{"compound": "KCdSbCl6", "space_group": "P312, No. 149", "system": "neutral native antimony interstitial, calculated in a cell of 27 atoms", "method": "HSE06", "calculated largest Eg near the Fermi energy [eV]": 1.713, "calculated gap between the highest occupied and lowest unoccupied levels [eV]": 1.713, "total magnetization of the cell [Bohr magnetons]": 1, "highest spin magnetic moment among all atomic sites [Bohr magnetons]": 0.261}
{"compound": "LiInP2O7", "space_group": "P2_1, No. 4", "system": "zinc-for-indium substitution, 1 of 4 replaced", "method": "HSE06", "calculated largest Eg near the Fermi energy [eV]": 5.606, "calculated gap between the highest occupied and lowest unoccupied levels [eV]": 0.236, "total magnetization of the cell [Bohr magnetons]": 1, "highest spin magnetic moment among all atomic sites [Bohr magnetons]": 0.272}
{"compound": "Al4P3As", "space_group": "Amm2, No. 38", "method": "GGA-PBEsol", "calculated largest Eg near the Fermi energy [eV]": 1.232, "calculated gap between the highest occupied and lowest unoccupied levels [eV]": 1.232}
{"compound": "PbZnS2", "space_group": "P3m1, No. 156", "method": "HSE06+D3(BJ)", "calculated largest Eg near the Fermi energy [eV]": 0.842, "calculated gap between the highest occupied and lowest unoccupied levels [eV]": 0.842}